Simulation summary

## Mg3B5C in P-6m2
r2SCAN meta-GGA results
ρ$_{calc}$: 2.81 g/cm3
cohesive energy: 4.97 eV atom⁻¹
DOS at the Fermi level: 0.164 per eV per atom

## Hf$_{2}$Zr$_{2}$CN$_{3}$ in R-3m
r2SCAN meta-GGA results
ρ$_{calc}$: 10.18 g/cm3
energy above the convex hull of competing phases: 49 meV atom⁻¹
cohesive energy: 7.47 eV atom⁻¹
DOS at the Fermi level: 0.29 per eV per atom

## Ti10CuGa2Sb5 in Cm
r2SCAN+rVV10 results
ρ$_{calc}$: 6.92 g/cm3
energy above the convex hull of competing phases: 3 meV atom⁻¹
cohesive energy: 4.66 eV atom⁻¹
DOS at the Fermi level: 0.58 per eV per atom

## InSbTe$_{3}$ in P2$_{1}$/m
r2SCAN+rVV10 results
ρ$_{calc}$: 6.39 g/cm3
cohesive energy: 2.85 eV atom⁻¹
DOS at the Fermi level: 0.042 per eV per atom

## Ra$_{2}$CuO$_{3}$ in Immm
r2SCAN+U results
ρ$_{calc}$: 8.45 g/cm3
energy above the convex hull of competing phases: -14 meV atom⁻¹

## ordered InAs$_{0.25}$P$_{0.75}$ in Pmn2$_{1}$
r2SCAN+rVV10 results
ρ$_{calc}$: 4.99 g/cm3
energy above the convex hull of competing phases: 7 meV atom⁻¹
cohesive energy: 3.38 eV atom⁻¹

## LiMgZr4N6 in Pmmm
r2SCAN meta-GGA results
ρ$_{calc}$: 5.72 g/cm3
energy above the convex hull of competing phases: 7 meV atom⁻¹
cohesive energy: 6.28 eV atom⁻¹
DOS at the Fermi level: 0.12 per eV per atom

## trirutile-type MgTa$_{2}$O$_{6}$
r2SCAN meta-GGA results
ρ$_{calc}$: 7.82 g/cm3
cohesive energy: 6.96 eV atom⁻¹

## NdCrOS$_{2}$ in C2/m
r2SCAN meta-GGA results
ρ$_{calc}$: 5.44 g/cm3
energy above the convex hull of competing phases: -19 meV atom⁻¹

## Re$_{8}$BC in P-6m2
r2SCAN meta-GGA results
ρ$_{calc}$: 19.41 g/cm3
energy above the convex hull of competing phases: 38 meV atom⁻¹
cohesive energy: 7.49 eV atom⁻¹
DOS at the Fermi level: 0.60 per eV per atom

## Be$_{3}$P$_{2}$ in P4$_{2}$/mcm
r2SCAN meta-GGA results
ρ$_{calc}$: 2.24 g/cm3
cohesive energy: 3.92 eV atom⁻¹
observed: Be3P2 (bixbyite, Ia-3): density = 2.26 g/cm³

## Sn3Ge5Si2O20 in P2
r2SCAN meta-GGA results
ρ$_{calc}$: 6.27 g/cm3
energy above the convex hull of competing phases: 77 meV atom⁻¹
cohesive energy: 5.17 eV atom⁻¹

## As$_{2}$TeS$_{2}$ in Pnn2
r2SCAN meta-GGA results
ρ$_{calc}$: 4.01 g/cm3
energy above the convex hull of competing phases: 25 meV atom⁻¹
cohesive energy: 2.89 eV atom⁻¹

## Hf3Co2Cu2Sb4 in P-4m2
r2SCAN meta-GGA results
ρ$_{calc}$: 9.59 g/cm3
energy above the convex hull of competing phases: 14 meV atom⁻¹
cohesive energy: 4.72 eV atom⁻¹

## L12 Fe$_{3}$Ge
r2SCAN meta-GGA results
ρ$_{calc}$: 8.11 g/cm3
energy above the convex hull of competing phases: -18 meV atom⁻¹
DOS at the Fermi level: 0.35 per eV per atom

## BaRu$_{2}$H$_{6}$ in Fd-3m
r2SCAN meta-GGA results
ρ$_{calc}$: 6.66 g/cm3
energy above the convex hull of competing phases: 31 meV atom⁻¹